DFT results

## orthorhombic copper(I) sulfate (Fddd, No. 70), V_O× center, relative to the pure elements, supercell of 28 atoms
DFT (LDA) results
remark: doubtful: it includes the strain energy of another functional's geometry
formation energy: 2.98 eV

## CoNi2Al3 (Cmmm), (100) surface, 6.1 Å film
DFT-PBEsol results
density of states within about 0.2 eV of the Fermi level: 0.502 states/eV per atom

## monoclinic ZrTiH4 (C2/m, No. 12)
MS2 results
density of states within about 0.4 eV of the Fermi level: 0.302 states/eV per atom

## monoclinic Al4In2P3As3 (Cm, No. 8)
DFT-PBE results
hole mass (harmonic mean over directions): 0.225 m_e
energy of mixing from In2PAs and Al2PAs in the Cm structure: 17.17 meV/atom

## ZrTiSe4, Sb_Se center (next to 2 Ti and 1 Zr) in a sheet, 1/24 substitution
PET-OMat-S (machine-learned potential) results
substitution energy: 2.09 eV

## trigonal AlBNP (11-20) (P3m1, No. 156), 6.3 Å thick film
DFT-r2SCAN results
ionization potential: 5.43 eV

## monoclinic Sn2AsPCl2 (Pm, No. 6), sheet, 2 ML
SCAN results
remark: doubtful
electron affinity: 4.12 eV

## InGaBN3 (P63/m)
DFT (LDA) results
remark: doubtful: it includes the strain energy of another functional's geometry
energy of mixing from InB2N3 and InGa2N3 in the P63/mcm structure: -12.17 meV/atom